First-principles data

At the r²SCAN level, Sc$_{3}$Ni$_{3}$In (Cmcm) shows an occupation n_3d per Sc atom of 1.9, a mean energy of the filled scandium 3d states measured from the Fermi level of -1.96 eV, an occupation n_3d per Ni atom of 8.9, a mean energy of the filled nickel 3d states measured from the Fermi level of -2.18 eV, an occupation n_5s per In atom of 1.3 and a mean energy of the filled indium 5s states measured from the Fermi level of -6.56 eV.